Q: What does DFT (r2SCAN) give for CsHgBr3 [Pm-3m] (at 0.5 GPa)?
A: The mean density of states in a window of roughly ±0.2 eV centred on EF is 0.088 states/eV per atom.

Q: What does DFT (PBE) give for Na2Nb3S6 [R32] (remark: doubtful)?
A: The mean density of states in a window of roughly ±0.4 eV centred on EF is 0.294 states/eV per atom.